W(110) (clean surface), reaction HfCp(NMe2)3 → C11H22HfN3* + H* (by C-H scission; HfCp(NMe2)3 = (cyclopentadienyl)tris(dimethylamido)hafnium) at a full inhibitor layer of (dimethylamino)trimethylsilane (bound by SiMe3(NMe2) → SiC5H14N* + ½ H2; 2.0 per nm²), cell footprint 1.48 nm² by r²SCAN+rVV10 (remark: the inhibitors move aside, over an unknown barrier) -> Bader atomic charge of the W atom taking part in the reaction, at the transition state 0.24 e, Bader atomic charge of the C atom taking part in the reaction, at the transition state -0.40 e, Bader atomic charge of the H atom taking part in the reaction, at the transition state -0.10 e